Calculated properties

formula & space group & case & theory & remark & result \\
\hline
trigonal YOF & - & Pt-for-Y substitution (Pt_Y), at the chemical-potential limit giving the lowest formation energy, Δμ(Pt) = 0 eV, Δμ(Y) = -8.07 eV (elemental references) & r2SCAN with HSE06 band edges & not checked against measurements & formation energy at the VBM for charge state -3 14.29 eV; ΔH_f (E_F = E_VBM + E_g/2) 1.86 eV \\
amorphous InZnO_x (In/Zn = 1/2) & - & O atom (bonded to 2 In and 2 Zn at 1.95 to 2.61 Å), pristine, quenched model 6 & HSE06 on r2SCAN geometries & such values missed their lab check; a learned potential made the glass & C_Q (e²qQ/h) of ¹⁷O 1.74 MHz \\
VN & P-6m2 & Zn migration by the vacancy mechanism, on N's site, paired with a vacancy of N & RPBE on r2SCAN geometries & not checked against measurements; a structure wasn't relaxed in its final electronic state & vacancy–solute binding energy, positive for attraction 0.38 eV \\
amorphous HfO2 with 6.7 F per nm² & - & C atom (bonded to H and 2 C; one of 5 alike) of intact adsorbed aniline, coverage 0.84 per nm² & r2SCAN ΔSCF on r2SCAN+rVV10 geometries & not checked against measurements; one small patch, and a learned potential made the glass; the surface is metastable, as it has a lower form & C 1s XPS binding-energy shift w.r.t. C bonded to H and 2 C in gas-phase benzenamine, averaged over 5 such atoms 0.82 eV; initial-state part of the C 1s shift (relative to C bonded to H and 2 C in gaseous aniline, a mean over 5 such atoms) 1.82 eV; final-state (screening) part of the C 1s shift (relative to C bonded to H and 2 C in gaseous aniline, a mean over 5 such atoms) -1.00 eV \\